{"formula": "hydroxylated w-ZnO(101̄0), 3.0 OH_t + 3.0 OH_b + 3.0 H₂O per nm²", "case": "F atom (in F5W; bonded to W; accepting an H bond from O; one of 4 alike) of the adsorbed product of the step O-H* + WF6 → O-WF5* + HF, adsorbate coverage of 0.75 per nm²", "xc": "PBEsol ΔSCF on r2SCAN+rVV10 geometries", "remark": "not checked against measurements; the product may have lower forms; less sure, as electrons probably drifted into a level that the hole pulls down", "core-level F 1s binding-energy shift (relative to F bonded to W in gaseous WF6) [eV]": -2.73}
{"formula": "4H-carborundum", "sg": "P6₃mc", "case": "F–C defect pair (F(C)–C(Si)), 4H polytype, charge -1, on the C site with 4 Si at 1.88 to 1.90 Å and the Si site with 4 C at 1.89 to 1.90 Å, atom: F with 1 Si at 1.62 Å, part of the defect", "xc": "r2SCAN ΔSCF", "remark": "such values missed their lab check, which had only other elements", "core-level F 1s binding-energy shift (relative to F on C's site at charge +1) [eV]": -2.18, "initial-state part of the F 1s shift (relative to F on C's site at charge +1) [eV]": -2.28, "final-state (screening) part of the F 1s shift (relative to F on C's site at charge +1) [eV]": 0.10}
{"formula": "bare monoclinic ZrO2(-111)", "case": "F atom (bonded to C; one of 6 alike) of intact adsorbed octafluorocyclobutane, coverage 0.75 per nm²", "xc": "HSE06 ΔSCF on r2SCAN+rVV10 geometries", "remark": "not checked against measurements", "core-level F 1s binding-energy shift (relative to F bonded to C in gaseous C4F8) [eV]": -0.33}
{"formula": "hydroxylated monoclinic HfO₂(001) surface (7.6 bridging OH/nm²)", "case": "F atom (bonded to B, and to Hf of the surface) of intact adsorbed BF3, adsorbate coverage of 0.95 per nm²", "xc": "PBEsol ΔSCF on r2SCAN+rVV10 geometries", "remark": "not checked against measurements", "core-level F 1s binding-energy shift (relative to F bonded to B in gaseous BF3) [eV]": -3.50}
{"formula": "clean (100) surface of TiN", "case": "F atom (bonded to Ti of the surface; one of 3 alike) of reacted ClF3 (split into Cl (on Ti) and 3 × F (on Ti)), adsorbate coverage of 0.86 per nm²", "xc": "r2SCAN ΔSCF on r2SCAN+rVV10 geometries", "remark": "not checked against measurements; other products may be lower", "core-level F 1s binding-energy shift (relative to F bonded to Cl in gaseous ClF3, a mean over 3 such atoms, after adding the adsorbate-free surface's work function) [eV]": -6.53, "initial-state part of the F 1s shift (relative to F bonded to Cl in gaseous ClF3, a mean over 3 such atoms, after adding the adsorbate-free surface's work function) [eV]": -3.87, "final-state (screening) part of the F 1s shift (relative to F bonded to Cl in gaseous ClF3, a mean over 3 such atoms, after adding the adsorbate-free surface's work function) [eV]": -2.66}
{"formula": "dehydrated amorphous SiO₂ surface exposing strained silicon atoms and bearing 1.4 free OH groups per square nanometer", "case": "F atom (in C4F6; bonded to C; F-C 1.36 Å; one of 4 alike) of reacted hexafluorobutadiene (inserted into a surface Si-O bond), adsorbate coverage of 0.69 per nm²", "xc": "PBEsol ΔSCF on r2SCAN+rVV10 geometries", "remark": "not checked against measurements; one small patch, and a learned potential made the glass; the surface is metastable, as it has a lower form; other products may be lower", "core-level F 1s binding-energy shift (relative to F bonded to C in gaseous C4F6, a weighted mean over 6 such atoms) [eV]": -1.13}